DFT results

We ran r2SCAN on the (10-1) surface of YO(OH) (space group P21/m) (ending in H over O) and found that its energy of the lowest unoccupied surface state below the CBM is 0.14 eV and its direction-averaged surface stress (tensile positive) is 1.3 N/m.

When the (100) facet of MgSn2O3 (space group Pnma) (outermost layer O, subsurface O and Sn) is calculated with r2SCAN, the energy of the lowest unoccupied surface state below the CBM is 0.41 eV and the direction-averaged surface stress (tensile positive) is 0.6 N/m.

When the (110) facet of sulvanite-type copper tantalum sulfide (outermost layer a half-occupied layer of Cu2S2, subsurface CuTaS2) is calculated with r2SCAN, the energy of the lowest unoccupied surface state below the CBM is 0.33 eV and the direction-averaged surface stress (tensile positive) is 0.1 N/m.

When the (011) facet of BaNd2CoO5 (space group Immm) (outermost layer a half-occupied layer of Ba, subsurface O) is calculated with r2SCAN+U (remark: 4f levels left out), the energy of the lowest unoccupied surface state below the CBM is 0.13 eV and the direction-averaged surface stress (tensile positive) is 0.8 N/m.

When the (100) facet of IrSiSe (space group P21/c) (outermost layer Se, subsurface Ir) is calculated with r2SCAN, the energy of the lowest unoccupied surface state below the CBM is 0.32 eV and the direction-averaged surface stress (tensile positive) is 2.6 N/m.

When the (001) facet of KSbS2 (space group C2/c) (outermost layer S, subsurface KSb) is calculated with r2SCAN+rVV10, the energy of the lowest unoccupied surface state below the CBM is 0.21 eV and the direction-averaged surface stress (tensile positive) is 0.2 N/m.

When the (100) facet of BiIn2S4 (space group P4/nnc) (outermost layer 2 S, subsurface BiIn2) is calculated with r2SCAN+rVV10, the energy of the lowest unoccupied surface state below the CBM is 0.17 eV and the direction-averaged surface stress (tensile positive) is 0.0 N/m.

When the (001) facet of Zn2Ge2AsP3 (space group C2) (outermost layer a half-occupied layer of As, subsurface Zn) is calculated with r2SCAN, the energy of the lowest unoccupied surface state below the CBM is 0.46 eV and the direction-averaged surface stress (tensile positive) is 2.7 N/m.

We ran r2SCAN on the (11-20) facet of Ba3LaInO6 (space group R-3c) (outermost layer 2 Ba, subsurface 2 O) and found that its energy of the lowest unoccupied surface state below the CBM is 0.56 eV and its direction-averaged surface stress (tensile positive) is 0.4 N/m.

We ran r2SCAN on the (0001) facet of CaBe2As2 (space group P-3m1) (outermost layer Be, subsurface As) and found that its energy of the lowest unoccupied surface state below the CBM is 0.12 eV and its direction-averaged surface stress (tensile positive) is 1.2 N/m.

We ran r2SCAN on the (110) facet of CdBeS2 (space group Pmc21) (outermost layer CdBeS, subsurface S) and found that its energy of the lowest unoccupied surface state below the CBM is 0.11 eV and its direction-averaged surface stress (tensile positive) is 0.3 N/m.

When the (011) facet of C12H12BIN8Pb (space group P-1) (outermost layer I (out of CNH3I), subsurface H, Pb, C (out of C2H), N, a half-occupied layer of H, CH (out of C2H), NH, C, C2N, CNH3 (out of CNH3I) and CH) is calculated with r2SCAN+rVV10, the energy of the lowest unoccupied surface state below the CBM is 0.36 eV and the direction-averaged surface stress (tensile positive) is 0.0 N/m.

We ran r2SCAN+U+rVV10 on the (11-20) facet of cesium nickel chloride (CsNiCl3) (space group P63/mmc) (outermost layer a half-occupied layer of CsNiCl, subsurface Cl) and found that its energy of the lowest unoccupied surface state below the CBM is 1.08 eV and its direction-averaged surface stress (tensile positive) is 0.1 N/m.

When the (103) facet of Ca4P2O (space group I4/mmm) (outermost layer a half-occupied layer of Ca, subsurface P) is calculated with r2SCAN, the energy of the lowest unoccupied surface state below the CBM is 0.57 eV and the direction-averaged surface stress (tensile positive) is -0.1 N/m.

When the (010) surface of La4CuO7 (space group C2/m) (ending in La4CuO7 over La4CuO7) is calculated with r2SCAN, the energy of the lowest unoccupied surface state below the CBM is 0.20 eV and the direction-averaged surface stress (tensile positive) is 1.1 N/m.

We ran r2SCAN+U on the (011) facet of AgZnNiF6 (space group C2/c) (outermost layer F, subsurface 2 F) and found that its energy of the lowest unoccupied surface state below the CBM is 0.18 eV and its direction-averaged surface stress (tensile positive) is 1.1 N/m.

We ran r2SCAN+U on the (001) facet of SrCaCo(PO4)2 (space group P-1) (outermost layer Co, subsurface O) and found that its energy of the lowest unoccupied surface state below the CBM is 0.33 eV and its direction-averaged surface stress (tensile positive) is 1.3 N/m.

When the (10-1) facet of monoclinic SrBiO3 (outermost layer O, subsurface O and O) is calculated with r2SCAN, the energy of the lowest unoccupied surface state below the CBM is 0.20 eV and the direction-averaged surface stress (tensile positive) is 0.9 N/m.

We ran r2SCAN+rVV10 on the (010) facet of La3SbS6 (space group Cmc21) (outermost layer Sb, subsurface 2 S, S and 3 La) and found that its energy of the lowest unoccupied surface state below the CBM is 0.93 eV and its direction-averaged surface stress (tensile positive) is -0.1 N/m.

We ran r2SCAN on the (101) facet of Cd2Si2As3P (space group C2) (outermost layer As, subsurface Cd2Si2AsP) and found that its energy of the lowest unoccupied surface state below the CBM is 0.49 eV and its direction-averaged surface stress (tensile positive) is 0.5 N/m.

We ran r2SCAN on the (110) facet of tristrontium tungstate (Sr3WO6) (space group C2/m) (outermost layer a half-occupied layer of Sr, subsurface O) and found that its energy of the lowest unoccupied surface state below the CBM is 0.37 eV and its direction-averaged surface stress (tensile positive) is 1.0 N/m.

We ran r2SCAN on the (10-1) facet of Ba2ZnO3 (space group C2/c) (outermost layer BaZn, subsurface BaO2) and found that its energy of the lowest unoccupied surface state below the CBM is 0.70 eV and its direction-averaged surface stress (tensile positive) is 0.6 N/m.

We ran r2SCAN on the (001) facet of alpha-copper pyrophosphate (outermost layer Cu, subsurface 2 O) and found that its energy of the lowest unoccupied surface state below the CBM is 0.21 eV and its direction-averaged surface stress (tensile positive) is -1.5 N/m.

When the (10-2) facet of MoSbOF9 (space group P21/c) (outermost layer F, subsurface F) is calculated with r2SCAN+rVV10, the energy of the lowest unoccupied surface state below the CBM is 0.13 eV and the direction-averaged surface stress (tensile positive) is 0.0 N/m.

We ran r2SCAN+U on the (010) facet of Tutton's salt K2Fe(SO4)2·6H2O (outermost layer O, subsurface H) and found that its energy of the lowest unoccupied surface state below the CBM is 0.35 eV and its direction-averaged surface stress (tensile positive) is 0.1 N/m.

We ran r2SCAN+U on the (001) facet of double perovskite Ca2CoWO6 (outermost layer a half-occupied layer of Ca2O2, subsurface 2 O) and found that its energy of the lowest unoccupied surface state below the CBM is 0.17 eV and its direction-averaged surface stress (tensile positive) is 1.0 N/m.

When the (001) facet of sarabauite (CaSb10O10S6) (outermost layer O, subsurface S) is calculated with r2SCAN, the energy of the lowest unoccupied surface state below the CBM is 0.10 eV and the direction-averaged surface stress (tensile positive) is -0.2 N/m.

When the (0001) facet of ordered Ga0.25Al1.75O3 (space group R-3) (outermost layer GaAl3, subsurface 12 O) is calculated with r2SCAN, the energy of the lowest unoccupied surface state below the CBM is 1.25 eV and the direction-averaged surface stress (tensile positive) is -3.8 N/m.

We ran r2SCAN on the (310) surface of Bi2(SeO3)2(SeO4) (space group C2/c) (ending in Bi over BiO3) and found that its energy of the lowest unoccupied surface state below the CBM is 0.26 eV and its direction-averaged surface stress (tensile positive) is 0.2 N/m.

We ran r2SCAN on the (100) facet of CaCu2O3 (space group Pmmn) (outermost layer CaCu2O3, subsurface CaCu2O3) and found that its energy of the lowest unoccupied surface state below the CBM is 0.37 eV and its direction-averaged surface stress (tensile positive) is 1.4 N/m.

We ran r2SCAN+U on the (10-1) facet of Co2P3O10 (space group P-1) (outermost layer O, subsurface O, P, O and Co) and found that its energy of the lowest unoccupied surface state below the CBM is 0.13 eV and its direction-averaged surface stress (tensile positive) is -0.4 N/m.

We ran r2SCAN on the (11-1) facet of Pd3(AsO4)2 (space group P-1) (outermost layer O, subsurface O and As) and found that its energy of the lowest unoccupied surface state below the CBM is 0.87 eV and its direction-averaged surface stress (tensile positive) is 0.2 N/m.